formula & case & theory & remark & result \\
\hline
β-Si₃N₄(0001) termination carrying 6.0 NH₂ + 6.0 NH per nm² & Hf atom (in Cl5H5HfN3Si2; bonded to 3 N, and to 4 N of the surface) of the adsorbed product of the step Hf-N-H* + Si2Cl6 → Hf-N-Si(SiCl3)Cl2* + HCl (earlier: HfCl4 binds at N-H and loses Cl as HCl, then NH3 replaces the grafted group's Cl with NH2, releasing HCl (three times); SiCl3 = trichlorosilyl), coverage 0.67 per nm² & r²SCAN+rVV10 & the product may have lower forms & smallest bonded Hf–N distance 2.10 angstrom; maximum Hf–N bond length 2.30 angstrom; shortest adsorbate–surface Hf–N distance 2.13 angstrom; maximum Hf–N bond distance to the substrate 2.55 angstrom; vertical offset Δz from the highest non-H atom of the pre-adsorption surface 0.6 angstrom \\
amorphous InGaZnO4 with 6.9 OH per nm² & Hf atom (bonded to 4 N, and to O of the surface) of intact adsorbed Hf(NEtMe)4, coverage 0.43 per nm² & r²SCAN+rVV10 & one small patch, and a learned potential made the glass; the surface is metastable, as it has a lower form; at best metastable, as a reacted form is lower & smallest bonded Hf–N distance 2.01 angstrom; maximum Hf–N bond length 2.27 angstrom; Hf–O(surf) bond length 2.19 angstrom; vertical offset Δz from the highest non-H atom of the pre-adsorption surface 1.1 angstrom \\
clean InP(110) surface & Hf atom (bonded to 3 N and 5 C) of intact adsorbed HfCp(NMe2)3, coverage 0.68 per nm² & r²SCAN+rVV10 & - & smallest bonded Hf–N distance 2.02 angstrom; maximum Hf–N bond length 2.22 angstrom; smallest bonded Hf–C distance 2.49 angstrom; maximum Hf–C bond length 2.54 angstrom; vertical offset Δz from the highest non-H atom of the pre-adsorption surface 3.4 angstrom \\